Calculated properties

We ran PBE on K₂MgZnF₆ (Fm3̄m, no. 225) and found that its G_Hill is 36.36 GPa, its polycrystalline Young's modulus (Hill) is 92.78 GPa, its max. Γ phonon freq. (computed cell) is 491.3 1/cm, its formation energy referenced to the Pm3̄m phases of KMgF₃ and KZnF₃ is 0.883 meV atom⁻¹, its Poisson's ratio (Voigt–Reuss–Hill average) is 0.276 and its polycrystalline P-wave velocity is 5.857 km s⁻¹.
When rock-salt NaCl is calculated with PBE, the G_Hill is 14.46 GPa, the polycrystalline Young's modulus (Hill) is 36.21 GPa, the C11 is 48.44 GPa, the C12 is 12.27 GPa, the C44 is 12.44 GPa and the Poisson's ratio (Voigt–Reuss–Hill average) is 0.252. Experiment gives it a shear modulus of 14.5 GPa (rock salt, 300 K, Hill average of measured single-crystal elastic constants, Brillouin scattering), a Young's modulus of 42 GPa (single crystal, whisker, along its axis), a C11 of 48.6 GPa (NaCl type, single crystal), a C12 of 12.4 GPa (cubic, single crystal), a C44 of 12.6 GPa (single crystal, 298 K, adiabatic) and a Poisson's ratio of 0.25 (cubic, polycrystal, 293 K).
We ran PET-OMat-S (machine-learned potential) on Fe3CoB4 (Pm) and found that its G_Hill is 144.1 GPa, its polycrystalline Young's modulus (Hill) is 365.6 GPa and its Poisson's ratio (Voigt–Reuss–Hill average) is 0.268.
When ordered Al₀.₇₅Ga₀.₂₅Sb (P4̄3m, no. 215) is calculated with PBE, the G_Hill is 29.00 GPa, the polycrystalline Young's modulus (Hill) is 72.56 GPa, the formation energy referenced to the F4̄3m phases of GaSb and AlSb is 2.577 meV atom⁻¹, the Poisson's ratio (Voigt–Reuss–Hill average) is 0.251, the H_V (empirical estimate) is 4.380 GPa and the polycrystalline P-wave velocity is 4.461 km s⁻¹.
We ran MACE-MPA-0 (machine-learned potential) on Sn₄SeSO₆ (R3m, no. 160) and found that its G_Hill is 35.32 GPa, its polycrystalline Young's modulus (Hill) is 90.77 GPa, its max. Γ phonon freq. (computed cell) is 488.5 1/cm, its formation energy referenced to the R3̄m phases of Sn₂SO₃ and Sn₂SeO₃ is -2.109 meV atom⁻¹, its Poisson's ratio (Voigt–Reuss–Hill average) is 0.285 and its polycrystalline P-wave velocity is 4.654 km s⁻¹.
We ran PET-OMat-S (machine-learned potential) on FeCoNi₂ (Pmm2, no. 25) and found that its G_Hill is 77.50 GPa, its polycrystalline Young's modulus (Hill) is 203.9 GPa, its Poisson's ratio (Voigt–Reuss–Hill average) is 0.315, its polycrystalline P-wave velocity is 5.733 km s⁻¹, its S-wave velocity of the polycrystalline material is 2.978 km s⁻¹ and its elastic Debye temperature θ_D is 445.8 K.
When ZrSnS4 (P2/m) is calculated with PBE+D3(BJ) (remark: doubtful), the G_Hill is 20.55 GPa, the polycrystalline Young's modulus (Hill) is 51.58 GPa and the Poisson's ratio (Voigt–Reuss–Hill average) is 0.255.
When HfSn₂Se₆ (C2/m, no. 12) is calculated with MACE-MPA-0+D3(BJ) (machine-learned potential), the G_Hill is 15.71 GPa and the polycrystalline Young's modulus (Hill) is 39.38 GPa.
We ran PET-OMat-S (machine-learned potential) on PbSi₂GeSn₂ (P3m1, no. 156) and found that its G_Hill is 27.83 GPa, its polycrystalline Young's modulus (Hill) is 69.44 GPa, its C11 is 87.43 GPa, its C12 is 27.46 GPa, its C13 is 22.45 GPa and its C33 is 92.84 GPa.
When CuAu-ordered Al₀.₅In₀.₅As (P4̄m2, no. 115) is calculated with PET-OMAD-S (machine-learned potential), the G_Hill is 28.76 GPa, the polycrystalline Young's modulus (Hill) is 74.43 GPa, the formation energy referenced to the F4̄3m phases of InAs and AlAs is 11.34 meV atom⁻¹, the Poisson's ratio (Voigt–Reuss–Hill average) is 0.294, the polycrystalline P-wave velocity is 4.549 km s⁻¹ and the S-wave velocity of the polycrystalline material is 2.457 km s⁻¹.
When In₂Ga₂AlP₅ (R3m, no. 160) is calculated with MACE-MPA-0 (machine-learned potential), the G_Hill is 36.03 GPa, the polycrystalline Young's modulus (Hill) is 93.47 GPa, the C11 is 130.3 GPa, the C12 is 50.85 GPa, the C13 is 45.86 GPa and the C33 is 145.4 GPa.
We ran MACE-MPA-0+D3(BJ) (machine-learned potential) on Ba₄HfSnPb₂O₁₂ (I4/mmm, no. 139) and found that its G_Hill is 71.27 GPa, its polycrystalline Young's modulus (Hill) is 180.1 GPa and its max. Γ phonon freq. (computed cell) is 717.5 1/cm.